DFT results

r2SCAN gives Sr7Ca (Fm-3m) a states at the Fermi level per eV per atom of its element (Sr 4d) of 0.57 and a states at the Fermi level per eV per atom of its element (Ca 3d) of 0.35.
r2SCAN predicts that tetragonal Ta4Al5 (#139) has a states at the Fermi level per eV per atom of its element (Ta 5d) of 0.52 and a states at the Fermi level per eV per atom of its element (Al 3p) of 0.13.
r2SCAN predicts that Pd5GaAl2 (Pbam) has a states at the Fermi level per eV per atom of its element (Pd 4d) of 0.29, a states at the Fermi level per eV per atom of its element (Ga 4s) of 0.073, a states at the Fermi level per eV per atom of its element (Ga 4p) of 0.22 and a states at the Fermi level per eV per atom of its element (Al 3p) of 0.46.
r2SCAN predicts that rhombohedral Hf4AuC2N (#166) has a states at the Fermi level per eV per atom of its element (Hf 5d) of 0.58, a states at the Fermi level per eV per atom of its element (Au 5d) of 0.16, a states at the Fermi level per eV per atom of its element (C 2p) of 0.095 and a states at the Fermi level per eV per atom of its element (N 2p) of 0.16.
r2SCAN predicts that cubic Sc2CuGa (#225) has a states at the Fermi level per eV per atom of its element (Sc 3d) of 0.82, a states at the Fermi level per eV per atom of its element (Cu 3d) of 0.11, a states at the Fermi level per eV per atom of its element (Ga 4s) of 0.007 and a states at the Fermi level per eV per atom of its element (Ga 4p) of 0.11.
r2SCAN gives BaFe2In9 (P6/mmm) a states at the Fermi level per eV per atom of its element (Ba 5d) of 0.21, a states at the Fermi level per eV per atom of its element (Fe 3d) of 0.82, a states at the Fermi level per eV per atom of its element (In 5s) of 0.037 and a states at the Fermi level per eV per atom of its element (In 5p) of 0.17.
r2SCAN predicts that tetragonal Mg12AgIn3 (#123) has a states at the Fermi level per eV per atom of its element (Ag 4d) of 0.031, a states at the Fermi level per eV per atom of its element (In 5s) of 0.053 and a states at the Fermi level per eV per atom of its element (In 5p) of 0.63.
r2SCAN gives tetragonal Ta5Mo4Fe (#123) a states at the Fermi level per eV per atom of its element (Ta 5d) of 0.35, a states at the Fermi level per eV per atom of its element (Mo 4d) of 0.53 and a states at the Fermi level per eV per atom of its element (Fe 3d) of 0.52.
r2SCAN gives tetragonal ScFeRh14 (#123) a states at the Fermi level per eV per atom of its element (Sc 3d) of 0.29, a states at the Fermi level per eV per atom of its element (Fe 3d) of 0.51 and a states at the Fermi level per eV per atom of its element (Rh 4d) of 1.10.
r2SCAN predicts that tetragonal La8Mg (#139) has a states at the Fermi level per eV per atom of its element (La 5d) of 1.25 and a states at the Fermi level per eV per atom of its element (La 4f) of 0.13.
r2SCAN gives tetragonal TaV5Mo2 (#139) a states at the Fermi level per eV per atom of its element (Ta 5d) of 0.64, a states at the Fermi level per eV per atom of its element (V 3d) of 1.06 and a states at the Fermi level per eV per atom of its element (Mo 4d) of 0.50.
r2SCAN+rVV10 gives Nb3Te2Se4 (P3m1) a states at the Fermi level per eV per atom of its element (Nb 4d) of 0.92, a states at the Fermi level per eV per atom of its element (Te 5s) of 0.005, a states at the Fermi level per eV per atom of its element (Te 5p) of 0.30 and a states at the Fermi level per eV per atom of its element (Se 4p) of 0.11.
r2SCAN predicts that cubic LaRuSn3 (#223) has a states at the Fermi level per eV per atom of its element (La 5d) of 0.57, a states at the Fermi level per eV per atom of its element (La 4f) of 0.12, a states at the Fermi level per eV per atom of its element (Ru 4d) of 0.89, a states at the Fermi level per eV per atom of its element (Sn 5s) of 0.049 and a states at the Fermi level per eV per atom of its element (Sn 5p) of 0.29.
r2SCAN predicts that tetragonal CaLaRu2Sn2 (#99) has a states at the Fermi level per eV per atom of its element (Ca 3d) of 0.42, a states at the Fermi level per eV per atom of its element (La 5d) of 0.79, a states at the Fermi level per eV per atom of its element (La 4f) of 0.073, a states at the Fermi level per eV per atom of its element (Ru 4d) of 0.56, a states at the Fermi level per eV per atom of its element (Sn 5s) of 0.016 and a states at the Fermi level per eV per atom of its element (Sn 5p) of 0.40.
r2SCAN gives orthorhombic Ca3Pd3In (#63) a states at the Fermi level per eV per atom of its element (Ca 3d) of 0.30, a states at the Fermi level per eV per atom of its element (Pd 4d) of 0.17, a states at the Fermi level per eV per atom of its element (In 5s) of 0.067 and a states at the Fermi level per eV per atom of its element (In 5p) of 0.73.
r2SCAN gives monoclinic MgRh5 (#8) a states at the Fermi level per eV per atom of its element (Rh 4d) of 1.32.